DFT results

[rev-vdW-DF2] a-SiO2 (4.1 OH/nm²), band of the Si-O stretch of O bonded to Hf and Si (mixed with the C-C stretch of CH3 bonded to C; the higher in wavenumber of 2 such; one mode per cell) at the reacting site before the step (O)2Hf(NEtMe)2* + H2O → (O)2Hf(NEtMe)(OH)* + HNEtMe (earlier: Hf(NEtMe)4 binds at O-H and loses NEtMe as HNEtMe, then the grafted group loses NEtMe as HNEtMe to another O-H), cell area 1.5 nm² (remark: one small patch, and a learned potential made the glass): mean length of the bonds involved in the stretch = 1.612 Å
[PBEsol] clean a-InGaZnO4, band of the symmetric C-H stretch of CH3 bonded to Al (the lower in wavenumber of 2 such; one mode per cell) at the reacting site before the step AlMe2* → AlMe* + Me* (earlier: AlMe3 monomer dissociates at its bond to Me), cell area 1.2 nm² (remark: one small patch, and a learned potential made the glass): mean length of the bonds involved in the stretch = 1.110 Å
[PBEsol] otherwise clean Si(111)-2×2 with adatoms, band of the Ge-H stretch of GeH bonded to three Si (one mode per cell) at the reacting site before the step Cl* + H* → HCl(g) (at an adatom and the nearest rest atom (Si-Cl and Ge-H)), cell area 1.5 nm²: mean length of the bonds involved in the stretch = 1.547 Å